We ran r2SCAN ΔSCF on r2SCAN+rVV10 geometries on a surface As atom (bonded to 3 Ga, and to F of the adsorbate; 0.4 Å below the adsorbate-free surface's top heavy atom) beside reacted XeF2 (split into Xe (with no bond to the surface), F (on Ga) and F (on As)) on bare GaAs(110) (coverage 0.74 per nm²) (remark: its lab check passed, but had no case like this; its calibration, in a metal, may not carry over; other products may be lower) and found that its As 3d5/2 BE (vs. E_vac of the adsorbate-free surface, one-point calibration to experiment) is 47.03 eV. When an As atom (bonded to 3 H, and to Hf of the surface) of intact adsorbed AsH3 on fluorinated monoclinic HfO2(001) with 7.6 × 10¹⁴ bridging F atoms/cm² (at a coverage of 0.95/nm²) is calculated with HSE06 ΔSCF on r2SCAN+rVV10 geometries (remark: its lab check passed, but had no case like this; one of several forms of this termination; the surface is metastable, as it has a lower form; its calibration, in a metal, may not carry over), the As 3d5/2 BE (vs. E_vac of the adsorbate-free surface, one-point calibration to experiment) is 48.99 eV. We ran HSE06 ΔSCF on r2SCAN+rVV10 geometries on a surface As atom (bonded to H and 3 In; 0.4 Å below the adsorbate-free surface's top heavy atom) beside the adsorbed product of the step H2S → SH* + H* (H2S dissociates at a bond to H) on bare InAs(110) (coverage 0.64 per nm²) (remark: its lab check passed, but had no case like this; its calibration, in a metal, may not carry over; the product may have lower forms) and found that its As 3d5/2 BE (vs. E_vac of the adsorbate-free surface, one-point calibration to experiment) is 45.99 eV.